- La2Cu4ZnSn in P-3m1: DFT (r2SCAN) ΔHf -0.3 eV atom⁻¹
- Ca₂Ni₃As₄ in P4mm: DFT (r2SCAN) ΔHf -0.7 eV atom⁻¹
- Mn₄Au₂CN in P3̄m1: DFT (r2SCAN) ΔHf -0.3 eV atom⁻¹
- Cu₈In₃Sn in P3m1: DFT (r2SCAN) ΔHf 0.0 eV atom⁻¹
- Cu₇Zn₄Ga in P1̄: DFT (r2SCAN) ΔHf -0.1 eV atom⁻¹
- RhIr₂Ga₈ in C2/m: DFT (r2SCAN) ΔHf -0.3 eV atom⁻¹
- Ba₃Tm₂ReO₉ in P3̄m1: DFT (r2SCAN) ΔHf -3.1 eV atom⁻¹
- Sr4Hf3ZrO12 in P-1: DFT (r2SCAN) ΔHf -3.6 eV atom⁻¹
- CdSeCl in P2/m: r2SCAN+rVV10 ΔHf -0.9 eV atom⁻¹
- TiNb₂Ir₃ in Cmmm: DFT (r2SCAN) ΔHf -0.7 eV atom⁻¹
- Li4MnCl6F in I-4m2: r2SCAN+U ΔHf -1.9 eV atom⁻¹
- C2H8CaN8O6 in C2/c: r2SCAN+rVV10 ΔHf -0.6 eV atom⁻¹
- C22H22CoN4O6 in P-1: r2SCAN+rVV10 ΔHf -0.3 eV atom⁻¹
- Ti₃Fe₈Sn in R3m: DFT (r2SCAN) ΔHf -0.2 eV atom⁻¹
- PuPd₂GeSi in I4mm: DFT (r2SCAN) ΔHf -0.8 eV atom⁻¹
- Fe₂Zn in I4/mmm: DFT (r2SCAN) ΔHf 0.0 eV atom⁻¹
- Lu₂WO₆ in P2₁2₁2₁: DFT (r2SCAN) ΔHf -3.3 eV atom⁻¹
- RhPt6Zn in P4/mmm: DFT (r2SCAN) ΔHf -0.2 eV atom⁻¹
- Sc3As in I-4: DFT (r2SCAN) ΔHf -0.8 eV atom⁻¹
- Ag₈Zn₂In in C2/m: DFT (r2SCAN) ΔHf 0.0 eV atom⁻¹
- Mg4Ag3In in P4/mmm: DFT (r2SCAN) ΔHf -0.2 eV atom⁻¹
- La₆CoIrAu₂ in P2₁/c: DFT (r2SCAN) ΔHf -0.5 eV atom⁻¹
- Na9LaSi4S12 in C2: DFT (r2SCAN) ΔHf -1.4 eV atom⁻¹
- Tm₃Sb in P4₂/n: r2SCAN+rVV10 ΔHf -0.7 eV atom⁻¹
- C₁₀H₈F₂O₂ in P1̄: r2SCAN+rVV10 ΔHf -0.1 eV atom⁻¹
- RbBaAg₂Te₄ in I4mm: r2SCAN+rVV10 ΔHf -0.9 eV atom⁻¹
- KCe2S6 in Immm: r2SCAN+rVV10 ΔHf -1.7 eV atom⁻¹
- RaAc₂MnS₅ in I4/mcm: r2SCAN+rVV10 ΔHf -2.2 eV atom⁻¹
- MgPd2Au in P4/mmm: DFT (r2SCAN) ΔHf -0.5 eV atom⁻¹
- B2 TiPt in Pm-3m: DFT (r2SCAN) ΔHf -0.8 eV atom⁻¹
- La₆Ir₂TeSe₃ in C2/m: r2SCAN+rVV10 ΔHf -1.7 eV atom⁻¹
- Sr₄Ca₃Zn in P4/mmm: DFT (r2SCAN) ΔHf 0.0 eV atom⁻¹